Simulation summary

Ag3In2BiO6 (C2/m) | HSEsol | computed Eg^dir 3.171 eV
SnGeSe2 (Pmc21), sheet, 1 layer | HSE06@PBE | computed Eg^dir 1.585 eV
In2GaAs3 (P3m1), (11-20) surface, 8.4 Å film | r2SCAN | computed Eg^dir 1.309 eV
ordered NaLiTe0.5Se0.5 (11-20) surface (R3m), 4.7-Å-thick slab | PBE | computed Eg^dir 2.766 eV
ordered SnPtS3.5Se0.5 (Cm) | optB88-vdW | computed Eg^dir 1.388 eV
rutile TiO2 (P42/mnm), (100) surface, 13.9 Å film | WC | computed Eg^dir 2.114 eV; vs expt.: bulk TiO2 (rutile, P42/mnm): smallest direct gap = 3.2 eV
zinc-blende HgSe (F-43m), (110) surface, 4.3 Å film | HSE06 | computed Eg^dir 1.912 eV; vs expt.: bulk HgSe (F-43m): band gap = 0.0 eV (zero-gap material)
4H-silicon carbide | HSE06 | computed Eg^dir 4.441 eV; vs expt.: SiC (3C, F-43m): smallest direct gap = 5.8 eV (X5v-X1c critical point transition, assigned with band calculation, reflectivity)